the gas-phase insertion IrCl(CO)3 + SiF2 → Ir(SiClF2)(CO)3
functional: ωB97X-D3(BJ)
Ir Hirshfeld charge (product): -0.09 e
Si Hirshfeld charge (product): 0.34 e

amorphous InGaZnO4 of low density (4.75 g/cm³), O atom (of a hydroxyl; neighbours Zn at 2.01 Å (which has 4 O), Ga at 2.15 Å (5 O), In at 2.30 Å (5 O); H at 0.993 Å; 0.99 Å from the defect) at interstitial H (charge +1; as a hydroxyl; nearest metals Zn at 2.5 Å, Ga at 2.6 Å, Zn at 2.6 Å, In at 2.6 Å and In at 2.8 Å)
functional: r²SCAN with half a core hole
remark: such values missed their lab check; a learned potential made the glass
oxygen K-edge absorption threshold shift ΔE relative to the same atom in the absence of the defect: 2.00 eV
O K-edge XANES centroid shift (same atom, with defect minus without): 1.17 eV